DFT results

DFT (LDA) run on FeNi2 (space group Fd-3m) finished: electronic density of states near the Fermi level (within about 0.2 eV) = 1.323 states/eV per atom, spin polarisation near the Fermi level = -60.60 %, highest spin magnetic moment among all atomic sites = 2.683 μB, total energy with respect to the Cmmm structure = 208.1 meV/atom
RPBE run on fcc In finished: electronic density of states near the Fermi level (within about 0.2 eV) = 0.481 states/eV per atom, average electron speed at the Fermi level = 13.70 10⁵ m/s, isotropic shear modulus μ (Hill approximation) = 2.74 GPa, VRH Young's modulus = 7.97 GPa, C11 = 31.34 GPa, C12 = 30.41 GPa [lab value: In (A6 (tetragonal), I4/mmm): shear modulus 3.63 GPa; In (I4/mmm): Young's modulus 10.8 GPa (annealed)]
DFT-PBEsol run on Be2Ta3 (space group P4/mbm) finished: electronic density of states near the Fermi level (within about 0.2 eV) = 0.776 states/eV per atom
DFT-r2SCAN run on NiCuAl (space group I4mm) finished: electronic density of states near the Fermi level (within about 0.2 eV) = 0.424 states/eV per atom, average electron speed at the Fermi level = 6.915 10⁵ m/s
PBE+D3(BJ) run on B4N3As (space group Pmm2), (100)-plane biaxial strain: +0.5% finished: electronic density of states near the Fermi level (within about 0.2 eV) = 0.049 states/eV per atom
WC run on Ti4C3N (space group Pm-3m) finished: electronic density of states near the Fermi level (within about 0.2 eV) = 0.222 states/eV per atom
DFT-PBEsol run on dhcp Ag finished: electronic density of states near the Fermi level (within about 0.2 eV) = 0.273 states/eV per atom, average electron speed at the Fermi level = 13.53 10⁵ m/s, isotropic shear modulus μ (Hill approximation) = 34.29 GPa, VRH Young's modulus = 93.75 GPa, C11 = 162.3 GPa, C12 = 102.9 GPa [lab value: Ag (Fm-3m): Young's modulus 75.8 GPa (298 K); Ag (fcc, Fm-3m): shear modulus 29 GPa]
DFT-PBE run on VNb3N4 (space group R-3m), at 16 GPa finished: electronic density of states near the Fermi level (within about 0.2 eV) = 0.578 states/eV per atom
WC run on Ti3V2N5 (space group R-3m), at 10 GPa (remark: doubtful) finished: electronic density of states near the Fermi level (within about 0.2 eV) = 0.489 states/eV per atom
WC run on zinc-blende RuN finished: electronic density of states near the Fermi level (within about 0.2 eV) = 0.615 states/eV per atom, average electron speed at the Fermi level = 4.531 10⁵ m/s
LDA+U run on Cu2ZnSnO4 (space group P4mm) finished: electronic density of states near the Fermi level (within about 0.2 eV) = 0.306 states/eV per atom
DFT-PBE run on MgCd2SnO4 (space group P3m1) finished: electronic density of states near the Fermi level (within about 0.2 eV) = 0.071 states/eV per atom
rSCAN run on CrTiHfN3 (space group Imm2), +2% biaxial strain in the (001) plane, other dimensions held finished: electronic density of states near the Fermi level (within about 0.2 eV) = 0.310 states/eV per atom, spin polarisation near the Fermi level = -26.48 %, highest spin magnetic moment among all atomic sites = 2.812 μB
DFT (LDA) run on YPt2PbP (space group P4/nmm) finished: electronic density of states near the Fermi level (within about 0.2 eV) = 0.417 states/eV per atom
DFT-r2SCAN run on Cs2NaAgF6 (space group Fm-3m) finished: electronic density of states near the Fermi level (within about 0.2 eV) = 0.952 states/eV per atom
DFT-PBEsol run on Ti3Co3Ge2Si (space group P-62m), ε_biax = +1% in the (0001) plane, all other strains zero (remark: doubtful: the average over energy may be far from the value at the Fermi level itself, and can even change the other way) finished: electronic density of states near the Fermi level (within about 0.2 eV) = 0.884 states/eV per atom